DFT results

Task: estimate the HSE06-D3(BJ)//r2SCAN+rVV10 result for the reaction O-Ge(OMe)3* + Te(SiMe3)2 → O-Ge(OMe)2(Te(SiMe3))* + SiMe3(OMe) (ligand swap with a co-reactant; following O-H* + Ge(OMe)4 → O-Ge(OMe)3* + MeOH; the grafted Ge is bonded to one O of the surface) on α-cristobalite SiO2(101) surface with 4.9 single silanol groups/nm² (1.63 nm² cell) (remark: not checked against measurements; a higher saddle may lie on the way).
Answer: activation barrier (from the adsorbed state) 1.11 eV, transition-state energy (relative to the separated reactants) 0.12 eV, reverse barrier (from the adsorbed products) 1.82 eV and overall barrier (largest rise from any state to a later one, desorption included) 1.11 eV